Computed values

## BaPbSn₂O₆ (#155)
SevenNet-l3i5 (machine-learned potential) results
E_form: -1.78 eV/atom

## C₁₂H₁₆Cl₂AuN₄O₂ (#2)
MACE-MPA-0 (machine-learned potential) results
remark: doubtful: it includes the strain energy of another functional's geometry
E_form: -0.26 eV/atom

## IrCu₁₁ (#12)
optPBE-vdW results
E_form: 0.03 eV/atom

## Ta₅Rh (#65)
LDA results
remark: doubtful: it includes the strain energy of another functional's geometry
E_form: -0.18 eV/atom

## InPbTe2 (P4/mmm)
r²SCAN results
E_form: -0.42 eV/atom

## CsLiHgTe₂ (#119)
LDA results
E_form: -0.82 eV/atom

## MgCdZn₂O₄ (#65)
HSE results
remark: doubtful: it includes the strain energy of another functional's geometry
E_form: -1.64 eV/atom

## YZnSbO (#129)
r²SCAN results
E_form: -1.89 eV/atom

## Cs₂CuH₄ (#139)
HSE results
remark: doubtful: it includes the strain energy of another functional's geometry
E_form: -0.02 eV/atom

## SiTe₃ (#123)
RPA@r2SCAN results
E_form: 0.28 eV/atom

## CuInSe2 (Ima2), C2 order
GGA-PBEsol results
E_form: -0.38 eV/atom
measured: CuInSe2 (I-42d): formation enthalpy = -200 kJ/mol, or -0.52 eV/atom

## Mg₃Sn₄GeO₈ (#6)
LDA results
remark: doubtful: it includes the strain energy of another functional's geometry
E_form: -1.86 eV/atom

## CaZnGe (#194)
BEEF-vdW results
E_form: -0.52 eV/atom

## grumiplucite (HgBi₂S₄) (#12)
HSE results
E_form: -0.34 eV/atom

## Mg₂Zn₅Se₂Te₅ (#160)
HSE results
remark: doubtful: it includes the strain energy of another functional's geometry
E_form: -0.80 eV/atom

## MgIn₇ (#225)
SevenNet-l3i5 (machine-learned potential) results
E_form: -0.01 eV/atom

## CdPb₃S₂SeTe (#107)
SCAN+rVV10 results
remark: doubtful: it includes the strain energy of another functional's geometry
E_form: -0.51 eV/atom

## BaLaTi2O6 (P4/mmm)
WC results
remark: doubtful: it includes the strain energy of another functional's geometry
E_form: -3.31 eV/atom

## Pb₃Mg₃Se₂Te₄ (#8)
SCAN+rVV10 results
remark: doubtful: it includes the strain energy of another functional's geometry
E_form: -0.63 eV/atom

## CsSiH (#11)
RPA@r2SCAN results
remark: doubtful: it includes the strain energy of another functional's geometry
E_form: -0.14 eV/atom

## V₅TaSiC₃ (#156)
PET-OMat-S (machine-learned potential) results
E_form: -0.25 eV/atom

## CoCu₂ (#164)
mBEEF results
E_form: 0.06 eV/atom

## Co₅Al₃ (#65)
r²SCAN results
remark: doubtful
E_form: -0.41 eV/atom

## Ta2SnS2Se4 (P3m1)
LDA results
remark: doubtful: it includes the strain energy of another functional's geometry
E_form: -0.63 eV/atom